Computed values

amorphous form of InGaZnO4, In atom (bonded to 5 O; to 6 O without the defect; 2.75 Å from the defect) at an O vacancy holding one H (charge -1; as H on metal; the missing O was bonded to 1 In and 3 Ga; nearest metals Ga at 2.0 Å, Ga at 2.2 Å, Ga at 2.5 Å, In at 2.5 Å and In at 2.9 Å)
functional: LAK on r2SCAN geometries
remark: such values missed their lab check, which had only other elements; a learned potential made the glass; metals trap two of the electrons, and in HSE06 such forms are almost never as stable as charge +1
¹¹⁵In NQCC (C_Q): 306 MHz